formula & symmetry & system & functional & strain energy [meV per atom] & uniaxial stress σ (positive in tension) [GPa] \\
\hline
tetragonal Sc$_3$InGaN$_5$ & I4mm & -0.5% uniaxial strain along [001] & DFT-PBE & 0.215 & -1.186 \\